DFT results

- Rb2Sr4Bi2O9F (Pmmm, no. 47), middle pair: DFT (PBEsol) (remark: doubtful: the cell's symmetry or starting geometry may have kept it from a lower structure) binding energy Eb of the defect pair (negative for attraction) 0.386 eV
- Ta4Cr7Mo (Cmm2), close pair: HISS (remark: doubtful: it includes the strain energy of another functional's geometry) binding energy Eb of the defect pair (negative for attraction) -0.024 eV
- Co3Ni2ZnSi9 (C2, no. 5), middle pair: r2SCAN meta-GGA (remark: doubtful: the cell, or its vacuum, may be too small for this result) binding energy Eb of the defect pair (negative for attraction) 0.158 eV
- Re3Cl8F (Cm, no. 8), far pair: SevenNet-0 (machine-learned potential) (remark: doubtful: it includes the strain energy of another functional's geometry) binding energy Eb of the defect pair (negative for attraction) -0.160 eV
- Ta2Nb5MoAsP7 (Cm, no. 8), close pair: SCAN+rVV10 (remark: doubtful: it includes the strain energy of another functional's geometry) binding energy Eb of the defect pair (negative for attraction) 0.079 eV
- Sc2Mo2Cr7Co (Cmm2, no. 35), close pair: DFT-LDA (remark: doubtful: it includes the strain energy of another functional's geometry) binding energy Eb of the defect pair (negative for attraction) -0.131 eV
- Sr6Ga9Al13Zn2 (P1, no. 1), close pair: HSE06 hybrid DFT (remark: doubtful: it includes the strain energy of another functional's geometry) binding energy Eb of the defect pair (negative for attraction) -0.040 eV
- Y4Nb2Ir8GaSi5 (C2, no. 5), close pair: PET-OMat-S (machine-learned potential) binding energy Eb of the defect pair (negative for attraction) 0.055 eV
- Zr6N7Br (P1), close pair: rVV10 (remark: doubtful: it includes the strain energy of another functional's geometry) binding energy Eb of the defect pair (negative for attraction) -7.225 eV
- Zn2Si33C35 (R3, no. 146), far pair: DFT (PBEsol) (remark: doubtful) binding energy Eb of the defect pair (negative for attraction) -0.162 eV
- Ni8PtSi3 (P-1, no. 2), middle pair: PET-OMAD-S (machine-learned potential) (remark: doubtful: the cells may differ in a second way, such as a distortion that only some of them made, so their differences needn't come from the stated change) binding energy Eb of the defect pair (negative for attraction) -0.158 eV
- Fe3Nb3SO11 (P1, no. 1), close pair: r2SCAN meta-GGA (remark: not the ground state; doubtful: it includes the strain energy of another functional's geometry) binding energy Eb of the defect pair (negative for attraction) -1.544 eV
- Nb5PdSe8 (Pm, no. 6), far pair: HSE06 hybrid DFT (remark: doubtful: it includes the strain energy of another functional's geometry) binding energy Eb of the defect pair (negative for attraction) 0.075 eV
- Zn4Ge4SiAs7 (P1), middle pair: PET-MAD-S 1.6 (machine-learned potential) binding energy Eb of the defect pair (negative for attraction) 0.087 eV
- In6Ga6PN9As2 (Pm, no. 6), close pair: BEEF-vdW (remark: doubtful: it includes the strain energy of another functional's geometry) binding energy Eb of the defect pair (negative for attraction) -0.108 eV
- Ir4SnP11 (P1), far pair: r2SCAN meta-GGA (remark: doubtful) binding energy Eb of the defect pair (negative for attraction) -0.129 eV
- Fe4RuSi7 (I4/mmm, no. 139), middle pair: PET-OMat-S (machine-learned potential) binding energy Eb of the defect pair (negative for attraction) 0.884 eV
- Cs3Y3Zn3BiSe8 (Cmcm, no. 63), far pair: r²SCAN+D3(BJ)-ATM (remark: doubtful: the cell, or its vacuum, may be too small for this result) binding energy Eb of the defect pair (negative for attraction) -0.401 eV
- MnMo5Ru2C4N4 (P-3m1), far pair: SCAN+rVV10 (remark: doubtful: it includes the strain energy of another functional's geometry) binding energy Eb of the defect pair (negative for attraction) 0.179 eV
- PdW15 (Cmmm, no. 65), middle pair: vdW-DF3-opt1 (remark: doubtful: it includes the strain energy of another functional's geometry) binding energy Eb of the defect pair (negative for attraction) -0.114 eV
- Ta2Mo2Si2BC5 (Cm, no. 8), close pair: r2SCAN meta-GGA (remark: doubtful: the cells may differ in a second way, such as a distortion that only some of them made, so their differences needn't come from the stated change) binding energy Eb of the defect pair (negative for attraction) -5.715 eV
- Ta12MoW5 (P-1, no. 2), close pair: r²SCAN+SOC (remark: doubtful: it includes the strain energy of another functional's geometry) binding energy Eb of the defect pair (negative for attraction) 0.000 eV
- Mg4B15Ge (Cm, no. 8), middle pair: r2SCAN meta-GGA (remark: doubtful) binding energy Eb of the defect pair (negative for attraction) -1.210 eV
- Ir4ZnSn7 (Amm2, no. 38), middle pair: vdW-DF3-opt1 (remark: doubtful: it includes the strain energy of another functional's geometry) binding energy Eb of the defect pair (negative for attraction) 0.080 eV
- Ta7GeCo4 (Imma, no. 74), far pair: HSE06 hybrid DFT (remark: doubtful: it includes the strain energy of another functional's geometry) binding energy Eb of the defect pair (negative for attraction) -0.009 eV
- BaSr5TiO8 (P1, no. 1), close pair: CAM-B3LYP (remark: doubtful: it includes the strain energy of another functional's geometry) binding energy Eb of the defect pair (negative for attraction) -0.117 eV
- Zr2Rh25 (R-3m), far pair: HSE06 hybrid DFT (remark: doubtful: it includes the strain energy of another functional's geometry) binding energy Eb of the defect pair (negative for attraction) 0.367 eV
- Cr2PtRh5 (P4/mmm, no. 123), far pair: r²SCAN-L (remark: doubtful: it includes the strain energy of another functional's geometry) binding energy Eb of the defect pair (negative for attraction) 0.018 eV
- ZnIn5As5Sb (Fmm2, no. 42), middle pair: HSE06 hybrid DFT (remark: doubtful: it includes the strain energy of another functional's geometry) binding energy Eb of the defect pair (negative for attraction) 0.005 eV
- Ba2Pd4SbS7 (Cm, no. 8), close pair: DFT (PBEsol) (remark: doubtful: the reference from which the result counts may be unsound) binding energy Eb of the defect pair (negative for attraction) -0.998 eV
- Ru4BeSn7 (Imma, no. 74), far pair: r2SCAN meta-GGA (remark: doubtful) binding energy Eb of the defect pair (negative for attraction) -0.203 eV
- TaNb7C4 (Cm, no. 8), close pair: r2SCAN meta-GGA (remark: doubtful: the cells may differ in a second way, such as a distortion that only some of them made, so their differences needn't come from the stated change) binding energy Eb of the defect pair (negative for attraction) -0.074 eV